compound & symmetry & system & functional & remark & result \\
\hline
germanium-silicon bond oxidation by an aqueous etchant of H$_2$O$_2$ plus HCl in the GeH(OH)$_2$-SiH$_3$ cluster used to model SiGe & - & 3 further explicit waters, etchant at 1 mol/L, its parts already together, multistep oxidation & ωB97M-V/SMD//B3LYP-D4 & this method missed its lab check; no saddle was found, so a constrained structure stands in for it & Gibbs energy of the Ge–Si cleavage transition state (TS2) at 25 °C measured from the reactants at infinite separation 51.1 kJ/mol \\
sodium adatom on graphene & - & - & transition-state theory on rev-vdW-DF2 with r2SCAN+rVV10's prefactor & the same calculation in r2SCAN+rVV10 missed its lab check on barriers; only a scale, as the barrier is under 3 kT & single-path hopping rate in the most favorable direction at 25 °C 4.2e+11 s⁻¹; single-path hopping rate in the most favorable direction at 100 °C 7.5e+11 s⁻¹; single-path hopping rate in the most favorable direction at 250 °C 1.5e+12 s⁻¹; single-path hopping rate in the most favorable direction at 400 °C 2.1e+12 s⁻¹ \\
a single Ga adatom on bare GaAs(110) & - & - & transition-state theory on HSE06//r2SCAN+rVV10 with r2SCAN+rVV10's prefactor & the same calculation in r2SCAN+rVV10 missed its lab check on barriers; only a scale, as the barrier is under 3 kT & single-path hopping rate in the most favorable direction at 400 °C 1.3e+11 s⁻¹ \\
third transition state in the aqueous cleavage of the Ge-N bond of GeF3-NH2 (a cluster model of the oxidised surface of a nitride of Ge) by HCl & - & 3 further explicit waters, etchant at 1 mol/L, its parts already together, associative path; at this point: Ge-O forms & ωB97M-V/SMD//B3LYP-D4 & - & Wiberg bond index of the Ge–N bond to the leaving group 0.58; IAO partial charge of the central Ge 1.69 e; leaving-nitrogen IAO charge -0.74 e; Wiberg bond index of the forming Ge–O bond 0.04 \\
HfSiO4 & I41/amd & P on Si's site next to Ti on Hf's site, charge -3, spin 1, about C1 symmetry, nucleus: Hf with 8 O at 2.11 to 2.35 Å, 3.55 Å from the atom with the most spin & HSE06 hybrid DFT & hardly checked against measurements for such a metal; the isotropic part lacks core polarization & ¹⁷⁷Hf Fermi contact hyperfine interaction 4.81 MHz; axial part (A∥ − A$_{iso}$)/2 of the ¹⁷⁷Hf hyperfine tensor -0.12 MHz \\
α-cristobalite SiO2(101) with 4.9 single silanols per nm² & - & band of the O-H stretch of hydrogen-bonded OH bonded to Hf and Si (one mode per cell) at the reacting site after the step Ge-O-H* + HfCl4 → Ge-O-HfCl3* + HCl (earlier: GeCl4 binds at O-H and loses Cl as HCl, then H2O replaces the grafted group's Cl with OH, releasing HCl (three times)), 1.6 nm² cell & r2SCAN+rVV10 & such values missed their lab check in r2SCAN+rVV10; the product may have lower forms; rough for a hydrogen-bonded group & anharmonic frequency (Morse estimate) 3161 cm⁻¹ \\
H-terminated Ge(001)-(2×1) except at the reaction site & - & reaction GeCl3* + H* → GeCl2* + HCl(g) (elimination from an adsorbed fragment; the group's Cl leaves with the other site's H) at neighbouring atoms of two dimers in one row (Ge-GeCl3 and Ge-H), 2.56 nm² cell & rev-vdW-DF2//r2SCAN+rVV10 & not checked against measurements; its electronic state is in doubt; the path's product lies well above the lowest & reverse activation energy from the adsorbed products -0.03 eV \\
indium gallium oxide (amorphous, 3 In per 1 Ga) & - & O atom (bonded to 3 In and 1 Ga; 3.52 Å from the defect) at an O vacancy holding one H (charge +1; as H on metal; the missing O was bonded to 3 In and 1 Ga; nearest metals Ga at 2.0 Å, In at 2.1 Å, In at 2.2 Å, In at 2.4 Å and In at 3.6 Å) & LAK on r2SCAN geometries & such values missed their lab check; a learned potential made the glass & ¹⁷O QCC (C_Q) -2.21 MHz \\